Calculated properties

* Hf4ScN5 (R-3m): r2SCAN, with independent particles film's extinction coefficient k at 365 nm 0.52, film's refractive index n at 365 nm 1.25
* Sn6Mn6Hf (P6/mmm): r2SCAN shear modulus 52 GPa, Young's modulus 123 GPa
* Sc4Rb2O7 (P-31m): r2SCAN formation energy -3.27 eV/atom
* CdZnTe2 (I-42d): r2SCANh calculated least direct gap 1.94 eV, calculated band gap with spin-orbit coupling 1.67 eV, density 5.69 g/cm³, energy above competing phases 5 meV/atom
* TaCa5N5 (Pbcm): r2SCAN density 4.20 g/cm³, energy above competing phases -71 meV/atom, cohesive energy 5.16 eV/atom
* KP5 (Pnma): r2SCAN calculated least direct gap 1.63 eV
* Au6YSi2 (P4/mmm): anisotropic Eliashberg theory in r2SCAN superconducting temperature by anisotropic Eliashberg theory in r2SCAN 0.8 K
* (01-11) Zr2Sc6O surface (P-3m1): r2SCAN surface energy 1.46 J/m2
* (0001) α-Dy surface: r2SCAN work function 3.57 eV; vs measured: Dy (P63/mmc): work function = 3.1 eV
* (001) B11 CuTi surface: r2SCAN surface energy 2.02 J/m2
* MgCa2Li4Si2N6 (C2/m): r2SCAN lattice thermal conductivity in its best direction at 300 K by the Boltzmann equation in r2SCAN 9.91 W/(m K)
* rock-salt PmN: r2SCAN shear modulus 108.3 GPa, Young's modulus 263 GPa
* BaB2Se6 (Cmce): r2SCAN+rVV10 calculated band gap 1.96 eV
* Li7W5O16 (P1): r2SCAN+U+rVV10, with HSE06's ε∞ highest vibration at Γ, with the longitudinal shift 928 cm⁻¹, total width of the hyperbolic ranges 567 cm⁻¹
* InHf (P4/mmm): r2SCAN+rVV10 density 11.56 g/cm³, energy above competing phases -19 meV/atom, cohesive energy 4.95 eV/atom, states at Fermi level 0.53 per eV per atom
* Hg2CuBS4 (I-4): r2SCAN shear modulus 30 GPa, Young's modulus 79 GPa